When the chromium germanide CrGe<sub>3</sub> [Cmmm] is calculated with DFT-r2SCAN, the maximum local magnetic moment is 3.24 μB, the spontaneous magnetization is 0.00 T and the absolute DOS spin polarization at E<sub>F</sub> is 3 %.
When MoGe<sub>3</sub>P<sub>5</sub> [P2<sub>1</sub>/m] is calculated with r2SCAN+rVV10, the net spin moment is 0.0 μB per atom.
We ran DFT-r2SCAN on Al7B16 [Pmmm] (no spin) and found that its average volume per atom is 9 Å³ per atom.
When VSbS<sub>3</sub> [Pnma] is calculated with r2SCAN+rVV10, the density is 4.34 g/cm3 and the energy of cohesion is 4.19 eV/atom.